Calculated properties

Pd_Cu in a-Cu$_{50}$Zr$_{50}$, mean over sites; PBEsol on r²SCAN geometries (remark: not checked against measurements; a learned potential made the glass; some hops end in hardly any well; sites were chosen for an easy hop of the host's atom); migration barrier into a neighboring Cu vacancy: 0.77 eV
Li_Cu in a-Cu$_{50}$Ta$_{50}$, mean over sites; r²SCAN (remark: not checked against measurements; a learned potential made the glass; only 1 site gave a value; sites were chosen for an easy hop of the host's atom); migration barrier into a neighboring Cu vacancy: 0.62 eV